DFT results

r2SCAN run on Nb10MnRe in I4/mmm (remark: without LO-TO splitting) finished: maximum zone-center phonon frequency (no LO-TO splitting) = 252 cm⁻¹
r2SCAN run on MAX-phase V2GeC (remark: without LO-TO splitting) finished: maximum zone-center phonon frequency (no LO-TO splitting) = 667 cm⁻¹
r2SCAN run on Fe3SnGe2 in P6/mmm, No. 191, -0.5% [11-20] uniaxial strain (remark: without LO-TO splitting) finished: maximum zone-center phonon frequency (no LO-TO splitting) = 304 cm⁻¹
EAM (force field) run on L12 AgPt3 in Pm-3m, No. 221, -1.6% [001] uniaxial strain (remark: without LO-TO splitting) finished: maximum zone-center phonon frequency (no LO-TO splitting) = 190 cm⁻¹